First-principles data

Q: What does LAK on r2SCAN geometries give for an O atom (bonded to 1 Ga and 3 Zn; 3.46 Å from the defect) at an O vacancy (charge 0; the missing O was bonded to 1 In, 2 Ga and 1 Zn; nearest metals In at 1.4 Å, Ga at 1.8 Å, Zn at 2.5 Å, Ga at 2.5 Å and Ga at 3.5 Å) in amorphous mixed oxide of indium, gallium and zinc in the atomic proportions 1:2:1 (remark: such values missed their lab check; a learned potential made the glass)?
A: The oxygen-17 quadrupolar coupling C_Q is -2.15 MHz.

Q: What does DFT-PBEsol give for the step along [011] on the Al-ended (100) surface of NiAl (space group Pm-3m) (unreconstructed, one layer high, from the vicinal (3 -1 1) surface with terraces 6.1 Å wide, lowest-energy edge termination in PBEsol at midway chemical potentials, whose least coordinated atom is Al with 7 neighbours, with 1 fewer Al atom per period than the crystal and its terraces would have)?
A: The step relaxation energy per period (unrelaxed minus relaxed) is 188 meV, the broken-bond count per step-edge repeat length (terrace contribution subtracted, neighbour cut-off 2.98 Å) is 4, the period along the step edge is 4.05 Å and the height of the surface step is 2.86 Å.

Q: What does PBE0-D3(BJ)//ωB97X-D3(BJ) give for the Ru⁻ + NH₂ channel in DEA to Ru(NH₂) in the gas phase (remark: not checked against measurements; an atom's spin-orbit lowering may be too small)?
A: The thermochemical threshold Eth(0 K) is 1.85 eV.

Q: What does B3LYP-D4/C-PCM give for the third transition state in the aqueous oxidation of the Si-Ge bond of SiH2(OH)-Ge(GeH3)3 (a cluster model of SiGe) by peracetic acid (3 further explicit waters, etchant at 1 mol/L, multistep oxidation; at this point: Si-O forms, Ge-O forms, Si-Ge breaks and O-O breaks)?
A: The d(Si–Ge) for the bond to the leaving group is 2.511 Å, the magnitude of the imaginary wavenumber is 470 cm-1, the forming Si–O bond distance is 2.836 Å and the ∠(incoming group···central atom–leaving group) is 104 deg.

Q: What does r2SCAN+rVV10 give for the reaction SiH2Cl2(g) + H* → SiH2Cl* + HCl(g) (exchange with a surface group; the two bonds swap partners) at a surface C atom on hydrogen-covered (000-1) surface of 4H-SiC (simulation cell of area 0.98 nm²) (remark: not checked against measurements)?
A: The ΔE_ads of the pre-reaction complex (negative when bound) is -0.29 eV, the net energy change from isolated reactants to isolated products is 0.53 eV, the energy of the adsorbed products relative to the separated reactants, prior to desorption is 0.24 eV and the energy change on desorption of the product molecule (adsorbed → gas) is 0.29 eV.

Q: What does HSE06 on r2SCAN geometries give for an O atom (bonded to 4 In; 3.47 Å from the defect) at an O vacancy holding two H (charge +2; as one H on metal and a hydroxyl; the missing O was bonded to 1 In, 1 Ga and 2 Zn; nearest metals Zn at 1.7 Å, Ga at 2.0 Å, Zn at 2.1 Å, In at 3.0 Å and Ga at 3.4 Å) in amorphous mixed oxide of indium, gallium and zinc in the atomic proportions 3:1:2 (remark: such values missed their lab check; a learned potential made the glass; includes a lasting rearrangement of the glass)?
A: The oxygen-17 quadrupolar coupling C_Q is 2.54 MHz.

Task: estimate the BEEF-vdW on rescaled rev-vdW-DF2 geometries result for one titanium atom replacing a host atom in the outermost atomic plane of the stepped (321) face of molybdenum (remark: the same calculation in rev-vdW-DF2 missed its lab check on pure metals).
Answer: substitutional formation energy E_form (Ti supplied by solid titanium, Mo removed to solid molybdenum) -0.85 eV and seg. energy (ref. like site at depth 4.0 Å, negative favors this site) -0.03 eV

Q: What does DD-r2SCAN give for a K dopant on a Ga site in wurtzite GaN (μ_tot(q = 0) = 2 μB, μ_tot(q = -1) = 1 μB) (remark: the spin is unsure; such values missed their lab check)?
A: The PL FWHM (0 K, electron capture, initial charge 0) is 0.39 eV and the spectral width of the emission at T = 0 K (h⁺ capture, initial q = -1) is 0.38 eV.